DFT results

At the HSE06 level, V₅Ir (Cmmm, orthorhombic) shows a density of states within about 0.2 eV of the Fermi energy of 0.550 states/eV per atom.

At the PBEsol+D3(BJ)-ATM level, a slab cut parallel to the (101̄0) plane of Sr₆RhSb₂ (ca. 8 Å thick, in the ordered crystal's own setting, outermost Sr sites occupied by Na) shows a density of states within about 0.2 eV of the Fermi energy of 0.466 states/eV per atom.

According to r2SCAN, the (110) surface of Ta4NbW5 (P4/mmm) (9.1 Å film) has a density of states within about 0.2 eV of the Fermi energy of 0.719 states/eV per atom.

At the r2SCAN level, TiNiGa (101̄0) (P6̄2m, hexagonal) (11.6 Å thick film) shows a density of states within about 0.2 eV of the Fermi energy of 0.740 states/eV per atom.